Calculated properties

| crystal | symmetry | case | functional | remark | defect formation enthalpy ΔH$_f$ [eV] |
|---|---|---|---|---|---|
| Pb$_7$S$_5$Se$_2$ | P-1 | neutral selenium monovacancy (V$_{Se}$), 28-atom cell, μ$_i$ = μ$_i$(pure element) | DFT (LDA) | doubtful: it includes the strain energy of another functional's geometry | 2.4 |
| Pb$_6$S$_4$SeTe | Cm | neutral tellurium antisite on the sulfur site (Te$_{S}$) (site 2 of 4), 36-atom cell, μ$_i$ = μ$_i$(pure element) | PET-OMAD-S (machine-learned potential) | doubtful: it includes the strain energy of another functional's geometry | 0.4 |
| Ta$_3$Nb | P4/mmm | neutral tantalum monovacancy (V$_{Ta}$) (next to 4 Nb and 4 Ta), Ta-rich environment, 32 atoms per supercell | DFT (PBEsol) | - | 2.8 |
| ZnIn$_5$Te$_8$ | C2 | neutral zinc self-interstitial (Zn$_{i}$), 28-atom cell, μ$_i$ = μ$_i$(pure element) | r²SCAN+D3(BJ) | doubtful: it includes the strain energy of another functional's geometry | 0.5 |
| Hg$_2$Zn$_4$SeTe$_5$ | P3m1 | neutral tellurium monovacancy (V$_{Te}$) (site 1 of 5), 36-atom cell, μ$_i$ = μ$_i$(pure element) | MACE-MPA-0 (machine-learned potential) | - | 2.9 |
| Pt$_2$Pd$_9$Ag | P4/mmm | neutral silver antisite on the palladium site (Ag$_{Pd}$) (site 4 of 4), 24-atom cell, μ$_i$ = μ$_i$(pure element) | DFT (r2SCAN) | - | -0.1 |
| Sr$_2$HfPtO$_6$ | C2/m | neutral oxygen monovacancy (V$_{O}$) (4-fold site), 30-atom cell, μ$_i$ = μ$_i$(pure element) | MACE-MPA-0 (machine-learned potential) | - | 3.6 |
| PdNi$_7$Ge$_2$Si$_6$ | Pm | neutral nickel monovacancy (V$_{Ni}$) (next to 2 Ni, 2 Pd and 6 Si), 32-atom cell, μ$_i$ = μ$_i$(pure element) | hybrid DFT (HSE06) | doubtful: it includes the strain energy of another functional's geometry | 2.4 |
| TaW3SSe7 | P3m1 | neutral Se vacancy (site 6 of 7), 36-atom cell, from the pure elements | r²SCAN+SOC | doubtful: it includes the strain energy of another functional's geometry | 3.2 |
| MgY$_2$Ag$_5$ | I4/mmm | neutral silver monovacancy (V$_{Ag}$) (next to 8 Ag, 4 Mg and 2 Y), 32-atom cell, μ$_i$ = μ$_i$(pure element) | DFT (PBEsol) | - | 1.1 |
| Sn2Ge2STe3 | Pm | neutral Sn vacancy (2-fold site), 32-atom cell, from the pure elements | hybrid DFT (HSE06) | doubtful: it includes the strain energy of another functional's geometry | 1.6 |
| NiCu$_3$ | C2/m | neutral copper monovacancy (V$_{Cu}$) (site 1 of 3), Ni-rich environment, 32 atoms per supercell | r²SCAN+rVV10 | - | 1.6 |